Calculations on NbCr₃Al₂C₂ (P3m1) (-2% biaxial strain in the (0001) plane) with HISS yield a strain energy of 13.57 meV/atom and an average in-plane normal stress (+ tensile, − compressive) of -9.385 GPa.

With r²SCAN, we obtain for Be₂HgZn₂Se₅ (R3m) (-1.5% uniaxial strain along [11-20]) a lattice parameter a of 3.922 Å, a c of 49.11 Å, a density of 5.728 g/cm³, a mean nearest-neighbor separation of 2.348 Å, a shortest Hg nearest-neighbour distance of 2.596 Å and a longest Hg–neighbour distance in the first coordination sphere of 2.622 Å.

With SCAN, we obtain for K₂Li₄SbAs (Pmm2) a median optical transition energy E_med of 3.951 eV.

With OFR2, we obtain for Nb3Au2 (I4/mmm) (+3% uniaxial strain along [001], other dimensions held) a D(E) averaged from about 0.2 eV below to about 0.2 eV above EF of 0.720 states/eV per atom, a strain energy of 12.69 meV/atom and a uniaxial normal stress (compression negative) of 7.625 GPa.